At the r2SCAN level, the oxygen vacancy with added hydrogen and fluorine near the interface between amorphous SiO2 and amorphous InGaZnO4 (model 2) (6.6 Å deep in a-InGaZnO4, measured from interface 1) (remark: one site in one model; one charge is only metastable; the glass itself may hold the carrier; the same calculation in HSE06 missed its lab check) shows a (+2/0) charge transition level above the VBM of amorphous InGaZnO4 of 1.93 eV.
According to harmonic transition-state theory on optB88-vdW//rev-vdW-DF2, the reaction Ir(Me-amd)(CO)2* → Ir(CH3NC(CH3)NCH2)(CO)2* + H* on Ir(111) (Me-amd: N,N'-dimethylacetamidinate) (remark: the same calculation in rev-vdW-DF2 missed its lab check on barriers; the barrier may be too low, as DFT didn't follow the whole path) has a log₁₀ of the forward rate constant k_f (s⁻¹) at 200 °C of 5.6, a log₁₀ of the forward rate constant k_f (s⁻¹) at 300 °C of 6.3, a log₁₀ of the forward rate constant k_f (s⁻¹) at 400 °C of 6.8, a log10 k_b (s⁻¹ per site, unit coverages) at 300 °C of 5.8 and a reactive sticking coefficient at 300 °C (log10) of 0.0.
At the r2SCAN level, an O atom (bonded to 1 In, 1 Ga and 1 Zn; 3.12 Å from the defect) at an O vacancy (charge +2; the missing O was bonded to 1 In, 1 Ga and 1 Zn; nearest metals In at 2.6 Å, Zn at 2.7 Å, Zn at 2.8 Å, Ga at 2.9 Å and In at 3.1 Å) in melt-quenched amorphous InGaZnO4 (quench rate 270 K/ps) (remark: not checked against measurements; a learned potential made the glass; includes a lasting rearrangement of the glass; without the cell's charged background, about 0.2 eV higher per unit of positive charge; with the core hole its sign may differ) shows an initial-state contribution to the O 1s binding energy shift from the average over O atoms in the defect-free film of 0.21 eV and a ΔE_B(O 1s, initial state) with respect to the same site in the defect-free cell of 0.21 eV.
According to r2SCAN ΔSCF on r2SCAN+rVV10 geometries, a surface Ru atom (bonded to O and 9 Ru, and to F of the adsorbate; 1.2 Å below the adsorbate-free surface's top heavy atom; one of 3 alike) beside reacted NF3 (split into FN (on Ru) and 2 × F (on Ru)) on Ru(0001) with one hcp-bound O atom per four top-layer Ru atoms (2×2 periodicity) (θ = 0.99 nm⁻²) (remark: its lab check passed, but had no case like this; other products may be lower) has an E_B(Ru 3d5/2) (E_F = 0, calibrated to one experimental line) of 280.25 eV, a Ru 3d5/2 chemical shift referenced to the substrate's own Ru 3d5/2 line of 0.25 eV, an initial-state term of ΔE_B(Ru 3d5/2) relative to the substrate line of 0.31 eV and a relaxation contribution to the Ru 3d5/2 chemical shift with respect to the substrate peak of -0.06 eV.
According to HSE06, a Sb atom occupying a N lattice site (Sb_N) in beta-trisilicon tetranitride (S = 1/2 center of charge -1 and roughly Cs symmetry, on the N site coordinated by 3 Si at 1.74 Å on average) (remark: this charge is never the stable one) has a summed spin population Σρ(N) of 0.37 electrons, a summed spin population Σρ(Sb) of 0.01 electrons and a summed spin population Σρ(Si) of 0.62 electrons.
According to transition-state theory on r2SCAN-D4//PBE0-D3(BJ) with Lindemann falloff, the gas-phase reaction Al(CH3CH(CH2)CH3)I2 → Al(CH3)I2 + CH3CHCH2 (remark: the same calculation in ωB97M-V missed its lab check on main-group rates) has a log10(k_uni/s⁻¹) at 300 °C, 100 Pa N2 buffer gas of 0.6.
According to r2SCAN, Cu2As [P4/nmm, No. 129] has a lattice parameter along the a axis of 3.780 Å and a lattice constant c of 5.866 Å. Experiment gives it a = 3.788, c = 5.942 Å (Cu2Sb type).
At the r2SCAN+rVV10//rev-vdW-DF2 level, HCN(a) → CH(a) + N(a) on the Si-terminated (110) face of Mo3Si (remark: not checked against measurements) shows a ΔE_rxn (species adsorbed separately) of 0.15 eV.
According to PBEsol at r2SCAN's lattice, a N atom occupying an O lattice site next to a Si atom occupying an In lattice site (N_O–Si_In) in bixbyite diindium trioxide (charge +3, C1 symmetry, local vibrational mode: the 3rd highest of 6) (remark: its lab check passed, but had no case like this) has a ν_harm of 721 1/cm.
According to rev-vdW-DF2, Cu(acac)2 adsorbed on Al-terminated θ-CuAl2(001) (acac: acetylacetonate) (remark: a bond is so stretched that an adsorbate may be little more than its pieces) has a shortest bond from adsorbate Cu to surface Cu of 2.41 Å, a d_min(Cu–Al), adsorbate Cu to surface Al of 2.46 Å, a d_min(C–Al), adsorbate C to surface Al of 2.10 Å, a d_min(O–Al), adsorbate O to surface Al of 1.80 Å, a d_max(C-C) within the adsorbate of 1.52 Å and a maximum C-O bond length within the adsorbate of 1.52 Å.
According to r2SCAN (VASP), substitutional Sb on the In site at the (111) intrinsic stacking fault in InSb (indium monoantimonide) [F-43m, No. 216] (q = 0) (remark: not checked against measurements; the reference site may not be converged) has an E_seg at the site nearest the fault plane, negative for binding of -0.068 eV.
According to PBEsol, Ag on Co's site next to a vacancy of Co in fluorite-type CoSi2 [Fm-3m] (in the lowest form on its migration path) (remark: not checked against measurements) has a relaxation volume of 6.2 Å3.
At the ωB97X-D3(BJ) level, gaseous VF4⁺ (singlet, cation of: vanadium tetrafluoride) shows a distance from the vanadium centre to a ligand fluorine atom of 1.643 Å, a narrowest F–V–F angle of 109 ° and a largest F–V–F bond angle of 110 °.
According to transition-state theory on optB88-vdW//r2SCAN+rVV10, tetrakis(dimethylamido)hafnium adsorbed on a full inhibitor layer of acetic acid (bound by AcOH → C2H3O2* + ½ H2; 7.4 per nm²) on clean (110) facet of W (at a gas pressure of 10 Pa, in a 1.48 nm² simulation cell) (remark: not checked against measurements; with estimated vibrations) has a log10 of the equilibrium fractional coverage by the intact molecule at 250 °C, ignoring reactions of -8.7.
According to RPBE on r2SCAN+rVV10 geometries, one In atom on free-standing monolayer h-BN with a four-atom hole (one N and its three neighbours) whose 6 rim atoms each carry one H (remark: not checked against measurements) has a penetration barrier through the sheet from the landing site of 1.85 eV.
At the harmonic transition-state theory on RPBE//rev-vdW-DF2 level, the decomposition of adsorbed SiH2OCH(CH2N(CH3)2)(CH3) to adsorbed SiHOCH(CH2N(CH3)2)(CH3) and adsorbed H over the Ni/Si-terminated (111) surface of NiSi (remark: the barrier may be too low, as DFT didn't follow the whole path) shows a log₁₀ of the forward rate constant k_f (s⁻¹) at 200 °C of 11.1, a log₁₀ of the forward rate constant k_f (s⁻¹) at 300 °C of 11.5 and a log₁₀ of the forward rate constant k_f (s⁻¹) at 400 °C of 11.7.
According to PBEsol on HSE06 geometries, Pt on Si's site next to interstitial H in diamond cubic Si [Fd-3m] (charge 0, spin 1/2, about Cs symmetry, nucleus: Si with 4 Si at 2.35 to 2.36 Å, 5.94 Å from the atom with the most spin, mean of 2 alike) has a Voronoi spin population of the atom of 0.032 electrons.
At the ωB97X-D3(BJ) level, the gas-phase ligand exchange MoH2Cp2 + AlCl3 → MoH2CpCl + AlCpCl2 shows a Mo–C interatomic distance for the bond that reacts in the first reactant of 2.22 Å, a Mo-C Mayer BO (reacting bond, reactant 1) of 2.41, an atomic charge of Mo in the first reactant from Hirshfeld population analysis of 0.35 e, a bond distance d(Al–Cl) (reactant 2, reacting bond) of 2.07 Å, a Mayer bond order of the reacting Al-Cl bond in the second reactant of 1.27 and a q(Al) (Hirshfeld, second reactant) of 0.54 e.
At the transition-state theory on rev-vdW-DF2//r2SCAN+rVV10 level, the reaction [C5H9O2]* + MoO2Cl2 → Cl* + [C5H9O2]MoO2Cl* at a full inhibitor layer of pivalic acid (bound by tBuCOOH + OH* → C5H9O2* + H2O; 3.6 per nm²) on a-Al2O3 (7.2 OH/nm²) (at a gas pressure of 10 Pa, in a 1.11 nm² simulation cell) (remark: not checked against measurements; a higher saddle may lie on the way; an unconfirmed saddle; one patch of a glass that a learned potential made; the product can fall back, so it assumes a further step that takes 1 s; the slab has a lower form; with estimated vibrations) shows a log₁₀ of the net reaction rate per surface site (s⁻¹) at 250 °C, side reactions ignored of -23.1, a log₁₀ of the net reaction rate per surface site (s⁻¹) at 400 °C, side reactions ignored of -21.0 and a log₁₀ of the net reaction rate per surface site (s⁻¹) at 550 °C, side reactions ignored of -19.6.
At the r2SCAN level, an O atom (bonded to 3 Ga; 2.71 Å from the defect) at an O vacancy holding one H (charge -1; as H on metal; the missing O was bonded to 2 Ga and 1 Zn; nearest metals Zn at 1.6 Å, Ga at 1.8 Å, Zn at 3.0 Å, Ga at 3.2 Å and Zn at 3.3 Å) in amorphous Ga-Zn oxide (Ga:Zn = 1:2) (remark: not checked against measurements; a learned potential made the glass; metals trap two of the electrons, and in HSE06 such forms are almost never as stable as charge +1; without the cell's charged background, about 0.2 eV higher per unit of positive charge; with the core hole its sign may differ) shows an initial-state contribution to the O 1s binding energy shift from the average over O atoms in the defect-free film of 0.49 eV and a ΔE_B(O 1s, initial state) with respect to the same site in the defect-free cell of 0.06 eV.
At the harmonic transition-state theory on RPBE//rev-vdW-DF2 level, the elementary step AlF* → Al* + F* on Al/Rh-terminated RhAl(110) shows a log₁₀ of the forward rate constant k_f (s⁻¹) at 200 °C of -5.8, a log₁₀ of the forward rate constant k_f (s⁻¹) at 300 °C of -2.6, a log₁₀ of the forward rate constant k_f (s⁻¹) at 400 °C of -0.3, a log10 k_b (s⁻¹ per site, unit coverages) at 300 °C of 10.8 and a reactive sticking coefficient at 300 °C (log10) of 0.0.
According to r2SCAN, the Frank partial at the edge of an interstitial-type faulted loop in ZnS (zinc monosulfide) [F-43m, No. 216] ((111) stacking fault bounded by 1/3⟨111⟩ partials running along ⟨110⟩, minimum-energy core found, arrayed dipoles with a core-to-core spacing of 19 Å) (remark: not checked against measurements) has a dislocation core energy per unit length (core radius r_c = b), average of the S and Zn cores of 0.907 eV/Å, a total energy per unit length of dislocation line, E_core + E_el + E_SF, S/Zn core average of 1.055 eV/Å, a prelogarithmic energy factor of 0.260 eV/Å and an excess volume per unit length, mean of the S and Zn cores of 0.8 Å³/Å.
At the HSE06 level, an O vacancy near the monoclinic-HfO2(001)/amorphous-SiO2 interface (6.0 Å into the amorphous SiO2 from interface 1, total charge 0, reaction: Si-Si + H2 → Si-H + H-Si) (remark: one path at one site in one model; an end point may not be fully relaxed; the path dips below its start; the reactants have a lower arrangement; not checked against measurements) shows a ΔE_IS vs. neutral site + H2(g) of 0.16 eV.
At the transition-state theory on r2SCAN+rVV10 level, the reaction B-N + NH3 → B-NH2 + H-N of one molecule with one B-N bond in sp²-bonded a-BN (at a typical 1.5 Å bond making B–N–B angles of 114° and 115°, target B bonded to 3 N, leaving N to 3 B) (remark: not checked against measurements; the glass is a bond-switching model; other bonds change too; the highest of 2 saddles; includes the molecule's move from another atom, where it may react more easily; no tunnelling or back reaction) shows a log₁₀ A (pre-exponential factor A in s⁻¹, with zero-point correction, 25 °C) of 14.8, a log10 rate coefficient (s⁻¹, molecule already at the bond, 400 °C) of 0.6, a log₁₀ A (pre-exponential factor A in s⁻¹, with zero-point correction, 400 °C) of 13.8, a log10 rate coefficient (s⁻¹, molecule already at the bond, 900 °C) of 6.0 and a log₁₀ A (pre-exponential factor A in s⁻¹, with zero-point correction, 900 °C) of 13.6.
According to ωB97X-D3(BJ), gaseous GeOCl2⁻ (doublet, anion of: dichlorooxogermanium) has an interatomic distance d(Ge-O) of 1.673 Å, a distance from the germanium centre to a ligand chlorine atom of 2.273 Å, a Cl–Ge–Cl interatomic angle of 99 ° and a ∠Cl–Ge–O of 114 °.
At the detailed balance with unit sticking on r2SCAN+rVV10//rev-vdW-DF2 level, MoOBr3 on Mo(111) (remark: the same calculation in rev-vdW-DF2 missed its lab check on binding energies; some starts fell apart, so it may be short-lived) shows a log10(k_d/s⁻¹) for desorption at 200 °C of -45.5, a log10(k_d/s⁻¹) for desorption at 300 °C of -34.3 and a log10(k_d/s⁻¹) for desorption at 400 °C of -26.5.
According to r2SCAN, a Zn atom (bonded to 4 O; 3.06 Å from the defect) (the lower in shift of 2 such) at an O vacancy holding one H (charge -1; as H on metal; the missing O was bonded to 2 Ga and 1 Zn; nearest metals Ga at 1.4 Å, Zn at 1.5 Å, Ga at 2.1 Å, Zn at 3.1 Å and Ga at 3.3 Å) in amorphous Ga-Zn oxide (Ga:Zn = 2:1) (remark: not checked against measurements; a learned potential made the glass; metals trap two of the electrons, and in HSE06 such forms are almost never as stable as charge +1; without the cell's charged background, about 0.2 eV higher per unit of positive charge; with the core hole its sign may differ) has an initial-state contribution to the Zn 1s binding energy shift from the average over Zn atoms in the defect-free film of -0.44 eV and a ΔE_B(Zn 1s, initial state) with respect to the same site in the defect-free cell of -0.28 eV.
According to PBEsol + Landauer transport, the hcp Ru(0001) / B20 CoSi(001) junction (layers listed bottom to top, 15:5 commensurate supercell, up to 1.2% strain, close-packed directions misaligned by 3° between successive crystals) (remark: the same calculation in r2SCAN missed its lab check on sharp joins of pure metals; an idealized interface; sensitive to the cell, as the crystal has few channels; its magnetic state is unsure) has a spin-up specific resistance of 36.1 fΩ m² and an AR_↓ of 36.0 fΩ m².
At the r2SCAN level, an In atom (bonded to 6 O; 2.25 Å from the defect) at an O vacancy holding two H (charge 0; as two H on metals; the missing O was bonded to 4 In; nearest metals In at 2.3 Å, In at 2.6 Å, In at 2.6 Å, In at 2.8 Å and Zn at 3.0 Å) in amorphous In-Zn mixed oxide with a molar In-to-Zn ratio of 1:2 (remark: such values missed their lab check, which had only other elements; a learned potential made the glass) shows a C_Q (e²qQ/h) of ¹¹⁵In of -130 MHz and a η (EFG) of 0.65.
At the scalar-relativistic LDA level, the F + Cu system (two neutral atoms in free space) (vs. E_cm, classical scattering on the repulsive part of V(r), lowest state found) (remark: not checked against measurements) shows a σ_MT(E = 100 eV) of 2.26 Å², a σ_MT(E = 300 eV) of 1.31 Å², a σ_MT(E = 1000 eV) of 0.642 Å² and a σ_MT(E = 3000 eV) of 0.297 Å².
According to PBEsol, polar orthorhombic (Pca21) HfO2 with Bi on 6.25% of the cation sites and compensating vacancies on 1.56% of the O sites (stress-free, one quasi-random Hf30Bi2O63 cell, single domain, axis 1 the long one and 3 along the polarization as counted from fluorite) (remark: not checked against measurements) has an elastic stiffness C11 of 353 GPa, an elastic stiffness C22 of 362 GPa, an elastic stiffness C33 of 363 GPa, an elastic stiffness C23 of 123 GPa, an elastic stiffness C13 of 110 GPa and an elastic stiffness C12 of 138 GPa.
At the HSE06 ΔSCF on r2SCAN geometries level, As on N's site next to F on N's site in wurtzite GaN [P63mc] (charge 0, atom: As with 4 Ga at 2.27 to 2.33 Å, part of the defect) (remark: such values missed their lab check) shows an As 3d binding energy minus that of arsenic substituting for gallium in charge state +2 of -5.11 eV.